Calculated properties

| Compound | Space group | Theory | Result | experimental value |
|---|---|---|---|---|
| C₁₀H₁₈MnN₄O₁₀ | C2/m | r²SCAN+U+rVV10 | band gap pressure coefficient -167 meV/GPa; computed change in band gap per unit volumetric strain 3.69 eV; computed hydrostatic deformation potential of the lowest direct gap (dE/d ln V) 3.57 eV; slope of ln(magnetic moment) vs. ln(volume) -0.01; K 22.1 GPa | - |
| Ta₂FePtSn₂ | I4̄2d | r2SCAN meta-GGA | band gap pressure coefficient 3.4 meV/GPa; computed change in band gap per unit volumetric strain -0.61 eV; computed hydrostatic deformation potential of the lowest direct gap (dE/d ln V) -0.91 eV; K 181 GPa | - |
| C₁₈H₂₆N₄O₁₂Zn | P1̄ | r²SCAN+rVV10 | band gap pressure coefficient 0.7 meV/GPa; computed change in band gap per unit volumetric strain -0.01 eV; computed hydrostatic deformation potential of the lowest direct gap (dE/d ln V) 0.03 eV; K 21.5 GPa | - |
| Ba2Y2CuPtO8 | Pnma | r2SCAN meta-GGA | band gap pressure coefficient 8.1 meV/GPa; computed change in band gap per unit volumetric strain -1.05 eV; computed hydrostatic deformation potential of the lowest direct gap (dE/d ln V) -1.04 eV; slope of ln(magnetic moment) vs. ln(volume) 0.02; K 131 GPa | - |
| ZrO₂ | Pnma | r2SCAN meta-GGA | band gap pressure coefficient 10.7 meV/GPa; computed change in band gap per unit volumetric strain -1.71 eV; computed hydrostatic deformation potential of the lowest direct gap (dE/d ln V) -1.71 eV; K 159 GPa | bulk modulus 316 GPa (OII) |
| Ba₇Sn(BO₃)₆ | R3̄ | r2SCAN meta-GGA | band gap pressure coefficient 66.7 meV/GPa; computed change in band gap per unit volumetric strain -4.40 eV; computed hydrostatic deformation potential of the lowest direct gap (dE/d ln V) -4.75 eV; K 66.0 GPa | - |
| Ba₂InCrTe₅ | Cmc2₁ | r²SCAN+rVV10 | band gap pressure coefficient 32.6 meV/GPa; computed change in band gap per unit volumetric strain -1.03 eV; computed hydrostatic deformation potential of the lowest direct gap (dE/d ln V) -0.69 eV; slope of ln(magnetic moment) vs. ln(volume) 0.36; K 31.6 GPa | - |
| Sr₂AgCuSe₂F₂ | P4̄m2 | r2SCAN meta-GGA | band gap pressure coefficient 58.9 meV/GPa; computed change in band gap per unit volumetric strain -3.61 eV; computed hydrostatic deformation potential of the lowest direct gap (dE/d ln V) -3.61 eV; K 61.3 GPa | - |
| CaCu₂F₁₂ | P4̄m2 | r²SCAN+rVV10 | band gap pressure coefficient -94.4 meV/GPa; computed change in band gap per unit volumetric strain 2.37 eV; computed hydrostatic deformation potential of the lowest direct gap (dE/d ln V) 2.37 eV; K 25.1 GPa | - |
| hexagonal Na₃Sb | - | r²SCAN+rVV10 | band gap pressure coefficient 127 meV/GPa; computed change in band gap per unit volumetric strain -2.76 eV; computed hydrostatic deformation potential of the lowest direct gap (dE/d ln V) -2.76 eV; K 21.8 GPa | - |
| wurtzite-stannite Cu₂HgGeS₄ | - | r2SCAN meta-GGA | band gap pressure coefficient 44.8 meV/GPa; computed change in band gap per unit volumetric strain -3.37 eV; computed hydrostatic deformation potential of the lowest direct gap (dE/d ln V) -3.37 eV; K 75.4 GPa | - |
| GaAlTeO6 | P42nm | r2SCAN meta-GGA | band gap pressure coefficient 46.5 meV/GPa; computed change in band gap per unit volumetric strain -10.2 eV; computed hydrostatic deformation potential of the lowest direct gap (dE/d ln V) -10.2 eV; K 219 GPa | - |